Computed values

At the r²SCAN shifted to the HSE06 gap level, MgZn2TeO6 [C2/c] shows a refractive index at long wavelengths of 1.86, an electronic permittivity of 3.45, a refractive index at 589 nm of 1.89, a birefringence at long wavelengths of 0.020, a birefringence at 589 nm of 0.017 and a Abbe number of 33. At the r²SCAN+rVV10 level, K4Dy3PuS8 [R-3m] shows a formation energy of -2.1 eV per atom.